* bare Ru(0001) vs. a-SiO2 (4.1 OH/nm²), initial uptake of tricarbonyl(trimethylenemethane)ruthenium after the inhibitor C6H6 (100 Pa; a layer with a one-molecule gap in each cell wherever it stays), gas-phase precursor at a pressure of 10 Pa: transition-state theory on r²SCAN+rVV10 (no better than guessing on published processes) (remark: this method missed its lab check on sticking probabilities; first steps on ideal surfaces, not a film's selectivity; one patch of a glass that a learned potential made; the reference surface relaxed to a lower form; the slab has a lower form; this approach missed its lab check on selectivity; uptake on Ru(0001) may be too high) log10 of the uptake rate on Ru(0001) over that on SiO2 (150 °C) 7.6